| crystal | symmetry | system | method | remark | result |
|---|---|---|---|---|---|
| La3Ti4O12 | Amm2, No. 38 | - | r2SCAN+D3(BJ) | - | density of states within about 0.4 eV of the Fermi level 0.247 states/eV per atom |
| CoAlSi | P21/m, No. 11 | - | SOGGA11 | - | density of states within about 0.4 eV of the Fermi level 0.459 states/eV per atom |
| W2Mo13 | P-1 | - | PBEsol | - | density of states within about 0.4 eV of the Fermi level 0.638 states/eV per atom |
| TiMoGe4 | Pmn21 | - | LDA | - | density of states within about 0.4 eV of the Fermi level 0.580 states/eV per atom |
| TiNbMoAl5 | P4/mmm | - | rev-vdW-DF2 | - | density of states within about 0.4 eV of the Fermi level 0.623 states/eV per atom |
| La2Au2Ga | P4/mbm, No. 127 | substitutional Sr on the La site (Sr_La), 1 in 12 | PBEsol | - | density of states within about 0.4 eV of the Fermi level 0.697 states/eV per atom |
| Zr6C2N | P-31m, No. 162 | - | GAM | - | density of states within about 0.4 eV of the Fermi level 0.784 states/eV per atom |
| Zr2TaNbTe8 | P-3m1, No. 164 | neutral Zr vacancy (V_Zr), 36-atom cell | rVV10 | - | density of states within about 0.4 eV of the Fermi level 0.630 states/eV per atom |
| bcc V | - | Sn substitutional (Sn_V), 1 in 32 | r2SCAN | - | density of states within about 0.4 eV of the Fermi level 1.423 states/eV per atom |
| Pt4PdCu7 | P-3m1, No. 164 | - | TPSS | - | density of states within about 0.4 eV of the Fermi level 0.423 states/eV per atom |
| Nb3GaC | Cmcm, No. 63 | substitutional Hf on the Nb site (Hf_Nb) (14-fold site), 1 in 18 | HSE06 | - | density of states within about 0.4 eV of the Fermi level 0.351 states/eV per atom |
| B2 PdAl | Pm-3m, No. 221 | substitutional Na on the Pd site (Na_Pd), 1 in 16 | PBEsol | - | density of states within about 0.4 eV of the Fermi level 0.332 states/eV per atom |
| TiNiGe | P4/nmm, No. 129 | substitutional Hf on the Ti site (Hf_Ti), 1 in 8 | OFR2 | - | density of states within about 0.4 eV of the Fermi level 0.562 states/eV per atom |
| NbCrPt6 | P4/mmm, No. 123 | neutral O interstitial defect (O_i), 32-atom cell | r2SCAN | - | density of states within about 0.4 eV of the Fermi level 0.639 states/eV per atom; spin polarisation near the Fermi level 40.29 %; net spin moment of the cell 14.17 μB; largest spin moment on one atom 3.606 μB |
| Sc6PtSn2 | P31m, No. 157 | - | PBEsol | - | density of states within about 0.4 eV of the Fermi level 1.240 states/eV per atom |
| CaLa2Pd3 | P4/mmm, No. 123 | - | HSE06 | - | density of states within about 0.4 eV of the Fermi level 0.511 states/eV per atom |
| GdV4Mn3O12 | Im-3, No. 204 | substitutional Co on the Mn site (Co_Mn), 1 in 6 | PBEsol | - | density of states within about 0.4 eV of the Fermi level 0.736 states/eV per atom; spin polarisation near the Fermi level 4.60 %; net spin moment of the cell 48.39 μB; largest spin moment on one atom 6.911 μB |
| Pd5InSe | P4/mmm, No. 123 | substitutional Br on the Se site (Br_Se), 1 in 4 | r2SCAN-L | - | density of states within about 0.4 eV of the Fermi level 0.448 states/eV per atom |
| MoW5Ir4Ni2 | Cm, No. 8 | - | PBEsol | - | density of states within about 0.4 eV of the Fermi level 0.746 states/eV per atom; energy of mixing from Mo3Ir2Ni and W3Ir2Ni in the P-6m2 structure 0.737 meV/atom |
| TiCu2Al | P4mm | neutral Cu vacancy (next to 1 Al, 4 Cu and 4 Ti), 48-atom cell | r2SCAN | - | density of states within about 0.4 eV of the Fermi level 0.447 states/eV per atom |
| Y5Ir2Pb | Fmmm, No. 69 | - | r2SCAN+SOC | - | density of states within about 0.4 eV of the Fermi level 0.856 states/eV per atom |
| Zr5Sb3Se | P63/mcm, No. 193 | neutral Zr vacancy (V_Zr) (5-fold site), 36-atom cell | OFR2 | - | density of states within about 0.4 eV of the Fermi level 0.602 states/eV per atom |
| CsRbCd2Sb2 | P4mm, No. 99 | substitutional Si on the Sb site (Si_Sb) (site 1 of 2), 1 in 8 | PBEsol | - | density of states within about 0.4 eV of the Fermi level 0.253 states/eV per atom |
| HfZrI2Br2Cl2 | C2 | - | LDA | doubtful | density of states within about 0.4 eV of the Fermi level 0.614 states/eV per atom |
| SrCa2Au | P4mm, No. 99 | neutral Au antisite on the Ca site (Au_Ca) (next to 4 Au, 8 Ca and 1 Sr), 32-atom cell | LDA | - | density of states within about 0.4 eV of the Fermi level 0.839 states/eV per atom |
| NiAs-type IrSn | - | - | PBEsol | - | density of states within about 0.4 eV of the Fermi level 0.442 states/eV per atom |
| SnSb3 | R-3m, No. 166 | substitutional Si on the Sb site (Si_Sb), 1 in 24 | vdW-DF-C09 | - | density of states within about 0.4 eV of the Fermi level 0.357 states/eV per atom |
| Pt5Cu3 | R-3m, No. 166 | neutral Cu vacancy (V_Cu), 32-atom cell | rMS-RPBEl | - | density of states within about 0.4 eV of the Fermi level 0.818 states/eV per atom |
| NiCuZnAl | P4mm, No. 99 | neutral Cu antisite on the Zn site (Cu_Zn), 32-atom cell | PBEsol | - | density of states within about 0.4 eV of the Fermi level 0.358 states/eV per atom |
| ScCu4P2 | P42/mnm, No. 136 | - | HISS | - | density of states within about 0.4 eV of the Fermi level 0.180 states/eV per atom |
| SnGeSe3 | P-31m, No. 162 | substitutional Bi on the Sn site (Bi_Sn), 1 in 6 | rev-vdW-DF2 | - | density of states within about 0.4 eV of the Fermi level 0.315 states/eV per atom |
| BaRhAl6 | P4/mmm, No. 123 | neutral Rh antisite on the Al site (Rh_Al) (next to 5 Al), 32-atom cell | optPBE-vdW | - | density of states within about 0.4 eV of the Fermi level 0.459 states/eV per atom |